1. ordered Sc$_2$Hf$_{0.5}$Zr$_{0.5}$In (I4/mmm): DFT-LDA cell volume per atom 21.3 Å³ per atom
2. Ti3Pt2Au (P4/mmm): r2SCAN meta-GGA cell volume per atom 16.1 Å³ per atom